| compound | symmetry | functional | average volume per atom [Å³ per atom] |
|---|---|---|---|
| GaB₃P₄ | P4̄3m | PBE | 13.8 |